First-principles data

Ba3SrSn2S8 (C2) | DFT-HSE06 | mean separation ⟨d⟩ between strontium and its 7 closest neighbors 3.159 Å | mean separation ⟨d⟩ between barium and its 7 closest neighbors 3.283 Å